DFT results

| crystal | space group | system | functional | remark | result |
|---|---|---|---|---|---|
| Ca$_2$PdAu | Fm$\bar{3}$m | (1 1 0) facet, 7.5 Å film | BEEF-vdW | - | electron work function 3.20 eV |
| Mg4ZnIn5 | P4/mmm | (110) surface, 6.7 Å film | BEEF-vdW | doubtful | DOS within ~0.2 eV of E$_F$ 0.500 states/eV per atom |
| ordered Sn$_{0.375}$Si$_{0.125}$Ge$_{0.5}$ | Pmm2 | In atom occupying a Sn lattice site (next to 2 Ge and 2 Sn), 1 in 12 | PBEsol | - | substitution energy E$_{sub}$ 0.09 eV |
| Pd6SnSb2 | P-62m | neutral Sb-on-Pd antisite (12-fold site), 27-atom cell, from the pure elements | r²SCAN+SOC | doubtful: it includes the strain energy of another functional's geometry | defect formation enthalpy ΔH$_f$ 2.89 eV |
| CsCoF$_3$ | P6$_3$/mmc | (11$\bar{2}$0) facet, 9.3 Å film | HSE06 | - | ionization potential (IP) 5.88 eV |
| Hg$_2$PoTe | P4/mmm | Sn atom occupying a Po lattice site, 1 in 8 | optB88-vdW | - | DOS within ~0.4 eV of E$_F$ 0.555 states/eV per atom |
| BaSrTiSe$_4$ | P2$_1$/m | neutral missing Ba atom, 28-atom cell | HSE06 | - | calculated largest gap near E$_F$ 2.517 eV; calculated ε(lowest unoccupied) − ε(highest occupied) 0.000 eV |
| Pu$_2$Ni$_2$In | P4/mbm | (1 0 0) facet, 3.5 Å film | PBEsol+SOC | not the ground state | γ$_{surf}$ 1.47 J/m² |
| MgScRhZn | F$\bar{4}$3m | Cu atom occupying a Rh lattice site, 1 in 8 | HSE06 | - | DOS within ~0.4 eV of E$_F$ 0.455 states/eV per atom |
| SrPd$_4$Ag | F$\bar{4}$3m | Ca atom occupying a Sr lattice site, 1 in 4 | r²SCAN+SOC | - | DOS within ~0.4 eV of E$_F$ 0.568 states/eV per atom |
| TaNb$_2$Mo$_5$ | I4/mmm | - | LDA | - | DOS within ~0.2 eV of E$_F$ 0.540 states/eV per atom |
| Y2TaPt9 | P4/mmm | - | HSEsol | - | DOS within ~0.4 eV of E$_F$ 0.288 states/eV per atom |
| SiSe$_2$ (silicon diselenide) | P2$_1$/c | Bi atom occupying a Si lattice site (site 1 of 2), 1 in 8 | HSE06+D3(BJ) | - | substitution energy E$_{sub}$ 1.74 eV |
| PdAuSn$_6$Sb$_2$ | - | (100)-oriented film, about 12 Å thick (on the ordered crystal's own axes) | HSE06 | - | calculated energy gap 0.00 eV |
| La$_2$Rh$_3$Zn | P6$_3$/mmc | (10$\bar{1}$0) facet, 14.5 Å film | r²SCAN+SOC | - | DOS within ~0.2 eV of E$_F$ 0.646 states/eV per atom |
| rhombohedral Bi2Se3 | R-3m | Ta substituting for Bi, 1 in 14 | TM | doubtful: it includes the strain energy of another functional's geometry | substitution energy E$_{sub}$ 0.53 eV |